Calculated properties

compound, space group, system, method, remark, result
α-quartz SiO2, "P3221, No. 154", "zirconium at the silicon position, charge -1, spin 1/2, about C2 symmetry, nucleus: O with 2 Si at 1.61 to 1.62 Å, 3.52 Å from the atom with the most spin, mean of 2 alike", HSE06, "a lower, rearranged state exists", principal ¹⁷O hyperfine value (smallest in size) -9.78 MHz; principal ¹⁷O hyperfine value (middle in size) -9.82 MHz; principal ¹⁷O hyperfine value (largest in size) -11.5 MHz; core-polarization part of the isotropic ¹⁷O hyperfine coupling 0.11 MHz
underdense amorphous InGaZnO4 of density 4.75 g/cm³, -, "O atom (bonded to 2 In and 2 Zn at 2.00 to 2.15 Å), melt-quench model no. 6, without defects", r²SCAN with semicore states, such values missed their lab check; a learned potential made the glass, quadrupole coupling C_Q of ¹⁷O -2.78 MHz